crystal & symmetry & theory & result \\
\hline
orthorhombic Pd$_{2}$AlPb$_{3}$ & Fmm2 & HSEsol & volume per atom 20.9 Å3/atom \\
tetragonal Co$_{3}$Pd$_{5}$ & P4/mmm & PET-OMat-S (machine-learned potential) & ΔE$_{f}$ 0.01 eV atom⁻¹ \\